Q: What does r²SCAN give for Au3 Sb2 (space group R$\bar{3}$m)?
A: The calculated band gap is 0.00 eV.

Task: estimate the r2SCAN+rVV10 result for Ag1 Cl6 In1 Rb2 (space group R$\bar{3}$).
Answer: energy spacing of the two uppermost valence bands 0.00 eV